Relaxed structures from a DFT study of HCO adsorbed on Mo(110) precovered with 12.5 CO per nm²

They can include metastable forms and reference structures, such as a clean host or a free molecule. Learned potentials proposed many of the starting structures, and made any amorphous part.

A slab (C15HMo64O15), relaxed in rev-vdW-DF2 with the first 32 atoms held:
95
Lattice="10.9074 0 0 -3.6358 10.2836 0 0 0 22.5" pbc="T T F"
Mo 0 0 6
Mo 2.727 0 6
Mo 5.454 0 6
Mo 8.181 0 6
Mo -0.909 2.571 6
Mo 1.818 2.571 6
Mo 4.545 2.571 6
Mo 7.272 2.571 6
Mo -1.818 5.142 6
Mo 0.909 5.142 6
Mo 3.636 5.142 6
Mo 6.363 5.142 6
Mo -2.727 7.713 6
Mo 0 7.713 6
Mo 2.727 7.713 6
Mo 5.454 7.713 6
Mo 0.909 1.285 8.226
Mo 3.636 1.285 8.226
Mo 6.363 1.285 8.226
Mo 9.089 1.285 8.226
Mo 0 3.856 8.226
Mo 2.727 3.856 8.226
Mo 5.454 3.856 8.226
Mo 8.181 3.856 8.226
Mo -0.909 6.427 8.226
Mo 1.818 6.427 8.226
Mo 4.545 6.427 8.226
Mo 7.272 6.427 8.226
Mo -1.818 8.998 8.226
Mo 0.909 8.998 8.226
Mo 3.636 8.998 8.226
Mo 6.363 8.998 8.226
Mo 5.458 0.005 10.448
Mo 1.791 2.542 10.388
Mo 4.546 2.575 10.437
Mo 9.987 2.576 10.446
Mo -2.725 7.718 10.448
Mo -0.009 7.719 10.437
Mo -0.907 10.28 10.436
Mo 8.173 0.009 10.451
Mo 7.266 2.584 10.457
Mo -1.821 5.148 10.454
Mo 3.63 5.132 10.46
Mo 0.911 5.154 10.46
Mo 6.354 5.152 10.467
Mo 2.728 7.689 10.49
Mo 5.458 7.711 10.454
Mo 7.259 10.278 10.453
Mo 2.728 3.808 12.593
Mo 0.92 1.293 12.674
Mo 3.636 1.328 12.667
Mo 6.352 1.326 12.689
Mo 9.099 1.32 12.685
Mo 0.035 3.863 12.686
Mo 5.438 3.881 12.714
Mo 8.182 3.874 12.697
Mo -0.875 6.429 12.689
Mo 7.3 6.441 12.713
Mo 1.836 6.468 12.65
Mo -1.79 9.007 12.679
Mo 0.937 9.008 12.676
Mo 3.671 9.049 12.682
Mo 6.385 9.019 12.697
Mo 4.575 6.42 12.794
C 3.532 4.763 14.242
O 3.109 6.067 14.3
C 0.949 3.319 14.422
C 0.115 5.898 14.389
C -0.898 8.486 14.436
C 1.715 0.723 14.454
C 9.887 0.828 14.491
C 7.121 0.862 14.51
C 8.991 3.372 14.493
C 8.284 5.995 14.452
C 5.794 6.205 14.477
C 1.794 8.614 14.476
C 4.513 8.63 14.482
C 7.274 8.604 14.483
C 4.359 1.125 14.559
C 6.156 3.428 14.558
H 3.867 4.406 15.23
O 0.43 5.839 15.51
O 1.845 0.603 15.604
O 10.039 0.74 15.638
O 1.213 3.232 15.554
O 9.18 3.296 15.638
O 8.486 5.924 15.598
O 5.817 6.113 15.641
O -0.744 8.365 15.583
O 1.967 8.452 15.612
O 4.67 8.543 15.629
O 7.446 8.507 15.627
O 7.277 0.778 15.657
O 4.517 1.077 15.706
O 6.298 3.362 15.707

A slab (C15HMo64O15), relaxed in rev-vdW-DF2 with the first 32 atoms held:
95
Lattice="10.9074 0 0 -3.6358 10.2836 0 0 0 22.5" pbc="T T F"
Mo 0 0 6
Mo 2.727 0 6
Mo 5.454 0 6
Mo 8.181 0 6
Mo -0.909 2.571 6
Mo 1.818 2.571 6
Mo 4.545 2.571 6
Mo 7.272 2.571 6
Mo -1.818 5.142 6
Mo 0.909 5.142 6
Mo 3.636 5.142 6
Mo 6.363 5.142 6
Mo -2.727 7.713 6
Mo 0 7.713 6
Mo 2.727 7.713 6
Mo 5.454 7.713 6
Mo 0.909 1.285 8.226
Mo 3.636 1.285 8.226
Mo 6.363 1.285 8.226
Mo 9.089 1.285 8.226
Mo 0 3.856 8.226
Mo 2.727 3.856 8.226
Mo 5.454 3.856 8.226
Mo 8.181 3.856 8.226
Mo -0.909 6.427 8.226
Mo 1.818 6.427 8.226
Mo 4.545 6.427 8.226
Mo 7.272 6.427 8.226
Mo -1.818 8.998 8.226
Mo 0.909 8.998 8.226
Mo 3.636 8.998 8.226
Mo 6.363 8.998 8.226
Mo 8.191 0.018 10.424
Mo -0.905 2.568 10.448
Mo 1.829 2.562 10.444
Mo 0.9 5.126 10.414
Mo 6.376 5.138 10.439
Mo 9.08 5.135 10.435
Mo -2.727 7.715 10.443
Mo 4.551 2.569 10.45
Mo 7.271 2.574 10.454
Mo 3.661 5.146 10.453
Mo 0.003 7.706 10.46
Mo 2.69 7.707 10.467
Mo 5.431 7.719 10.473
Mo -3.625 10.282 10.454
Mo -0.888 10.273 10.462
Mo 1.831 10.268 10.479
Mo -0.925 6.41 12.638
Mo 1.854 6.388 12.621
Mo 4.49 6.453 12.609
Mo 0.922 1.282 12.682
Mo 3.643 1.288 12.695
Mo 6.352 1.326 12.71
Mo 9.102 1.326 12.683
Mo 0.002 3.88 12.677
Mo 2.705 3.856 12.68
Mo 5.434 3.883 12.686
Mo 8.168 3.869 12.684
Mo 7.252 6.436 12.681
Mo -1.796 8.986 12.699
Mo 6.378 9.004 12.696
Mo 0.911 8.969 12.781
Mo 3.708 9.091 12.755
C 3.117 7.49 14.136
O 1.709 7.555 14.27
C 1.86 4.534 14.402
C 7.362 4.524 14.437
C 4.602 4.602 14.39
C 6.469 7.073 14.441
C 0.146 1.848 14.473
C 2.865 1.931 14.466
C 5.592 2.033 14.467
C 8.352 1.969 14.464
C -0.826 4.415 14.452
C -1.388 7.051 14.518
C -2.554 9.549 14.497
C 5.643 9.639 14.479
C 0.178 9.667 14.549
C 3.047 9.854 14.535
H 3.57 7.221 15.106
O 1.703 4.824 15.52
O 4.425 4.868 15.512
O 0.01 1.962 15.621
O 2.717 2.091 15.61
O 8.206 2.088 15.611
O 5.444 2.188 15.612
O -0.988 4.5 15.601
O 7.199 4.628 15.585
O 6.207 7.16 15.573
O -2.688 9.658 15.646
O 5.548 9.78 15.632
O -1.482 7.179 15.666
O 0.069 9.767 15.698
O 2.862 9.962 15.676

A slab (C15HMo64O15), relaxed in rev-vdW-DF2 with the first 32 atoms held:
95
Lattice="10.9074 0 0 -3.6358 10.2836 0 0 0 22.5" pbc="T T F"
Mo 0 0 6
Mo 2.727 0 6
Mo 5.454 0 6
Mo 8.181 0 6
Mo -0.909 2.571 6
Mo 1.818 2.571 6
Mo 4.545 2.571 6
Mo 7.272 2.571 6
Mo -1.818 5.142 6
Mo 0.909 5.142 6
Mo 3.636 5.142 6
Mo 6.363 5.142 6
Mo -2.727 7.713 6
Mo 0 7.713 6
Mo 2.727 7.713 6
Mo 5.454 7.713 6
Mo 0.909 1.285 8.226
Mo 3.636 1.285 8.226
Mo 6.363 1.285 8.226
Mo 9.089 1.285 8.226
Mo 0 3.856 8.226
Mo 2.727 3.856 8.226
Mo 5.454 3.856 8.226
Mo 8.181 3.856 8.226
Mo -0.909 6.427 8.226
Mo 1.818 6.427 8.226
Mo 4.545 6.427 8.226
Mo 7.272 6.427 8.226
Mo -1.818 8.998 8.226
Mo 0.909 8.998 8.226
Mo 3.636 8.998 8.226
Mo 6.363 8.998 8.226
Mo 0.002 0.004 10.449
Mo 2.717 0.006 10.436
Mo 1.82 2.566 10.436
Mo 4.549 2.575 10.448
Mo 0.882 5.112 10.387
Mo 3.636 5.145 10.437
Mo 9.077 5.146 10.446
Mo 7.263 2.579 10.452
Mo 9.985 2.564 10.452
Mo 6.356 5.155 10.457
Mo 0.002 7.724 10.459
Mo 2.721 7.702 10.459
Mo 5.444 7.723 10.468
Mo 8.177 7.718 10.454
Mo 1.818 10.259 10.49
Mo 4.548 10.281 10.454
Mo 1.818 6.378 12.591
Mo 0.926 9.037 12.649
Mo 0.935 1.292 12.679
Mo 3.663 1.293 12.676
Mo 6.396 1.334 12.683
Mo 9.111 1.304 12.697
Mo 0.01 3.861 12.674
Mo 2.726 3.897 12.666
Mo 5.442 3.895 12.689
Mo 8.189 3.889 12.685
Mo -0.875 6.432 12.686
Mo 7.272 6.444 12.697
Mo 4.527 6.451 12.715
Mo -1.785 8.998 12.688
Mo 6.39 9.009 12.713
Mo 3.665 8.992 12.796
C 2.621 7.33 14.243
O 2.197 8.634 14.3
C 1.823 0.763 14.435
C 0.04 5.881 14.42
C -0.796 8.459 14.387
C 4.516 0.898 14.477
C 7.234 0.913 14.483
C 9.996 0.882 14.483
C 0.803 3.284 14.453
C 6.21 3.429 14.509
C 8.975 3.391 14.489
C 8.079 5.935 14.492
C 7.37 8.557 14.452
C 4.877 8.772 14.48
C 3.447 3.69 14.558
C 5.243 5.994 14.558
H 2.949 6.971 15.232
O -0.482 8.399 15.509
O 1.977 0.639 15.583
O 4.687 0.735 15.613
O 7.391 0.826 15.631
O 10.167 0.785 15.627
O 0.934 3.163 15.602
O 9.127 3.301 15.637
O 0.304 5.793 15.551
O 8.269 5.858 15.637
O 7.573 8.485 15.597
O 4.906 8.68 15.643
O 6.365 3.345 15.657
O 3.605 3.641 15.705
O 5.384 5.928 15.708

A slab (C15HMo64O15), relaxed in rev-vdW-DF2 with the first 32 atoms held:
95
Lattice="10.9074 0 0 -3.6358 10.2836 0 0 0 22.5" pbc="T T F"
Mo 0 0 6
Mo 2.727 0 6
Mo 5.454 0 6
Mo 8.181 0 6
Mo -0.909 2.571 6
Mo 1.818 2.571 6
Mo 4.545 2.571 6
Mo 7.272 2.571 6
Mo -1.818 5.142 6
Mo 0.909 5.142 6
Mo 3.636 5.142 6
Mo 6.363 5.142 6
Mo -2.727 7.713 6
Mo 0 7.713 6
Mo 2.727 7.713 6
Mo 5.454 7.713 6
Mo 0.909 1.285 8.226
Mo 3.636 1.285 8.226
Mo 6.363 1.285 8.226
Mo 9.089 1.285 8.226
Mo 0 3.856 8.226
Mo 2.727 3.856 8.226
Mo 5.454 3.856 8.226
Mo 8.181 3.856 8.226
Mo -0.909 6.427 8.226
Mo 1.818 6.427 8.226
Mo 4.545 6.427 8.226
Mo 7.272 6.427 8.226
Mo -1.818 8.998 8.226
Mo 0.909 8.998 8.226
Mo 3.636 8.998 8.226
Mo 6.363 8.998 8.226
Mo 5.459 0.005 10.448
Mo 1.791 2.541 10.387
Mo 4.545 2.575 10.437
Mo 9.987 2.576 10.446
Mo -2.725 7.717 10.449
Mo -0.009 7.719 10.437
Mo -0.907 10.279 10.435
Mo 8.173 0.009 10.451
Mo 7.266 2.585 10.457
Mo -1.821 5.148 10.454
Mo 3.63 5.132 10.46
Mo 0.912 5.154 10.46
Mo 6.354 5.152 10.467
Mo 2.728 7.689 10.49
Mo 5.458 7.711 10.454
Mo 7.259 10.277 10.452
Mo 2.728 3.808 12.595
Mo 0.921 1.293 12.673
Mo 3.637 1.327 12.666
Mo 6.352 1.326 12.688
Mo 9.099 1.321 12.685
Mo 0.035 3.863 12.687
Mo 5.437 3.882 12.714
Mo 8.182 3.874 12.698
Mo -0.875 6.429 12.689
Mo 7.299 6.44 12.713
Mo 1.837 6.469 12.65
Mo -1.79 9.007 12.679
Mo 0.937 9.007 12.676
Mo 3.671 9.05 12.682
Mo 6.386 9.02 12.697
Mo 4.576 6.424 12.793
C 3.536 4.765 14.241
O 3.109 6.067 14.3
C 0.95 3.319 14.422
C 0.115 5.897 14.389
C -0.898 8.486 14.436
C 1.718 0.723 14.453
C 9.889 0.829 14.49
C 7.123 0.866 14.509
C 8.992 3.374 14.494
C 8.283 5.995 14.453
C 5.794 6.212 14.477
C 1.795 8.617 14.476
C 4.513 8.634 14.482
C 7.276 8.606 14.482
C 4.362 1.129 14.557
C 6.157 3.432 14.557
H 3.873 4.407 15.227
O 0.43 5.838 15.51
O 1.85 0.604 15.602
O 10.042 0.74 15.637
O 1.216 3.232 15.553
O 9.181 3.297 15.638
O 8.486 5.925 15.599
O 5.817 6.12 15.641
O -0.743 8.364 15.583
O 1.967 8.457 15.613
O 4.671 8.548 15.63
O 7.447 8.509 15.627
O 7.279 0.784 15.657
O 4.519 1.081 15.704
O 6.3 3.367 15.707
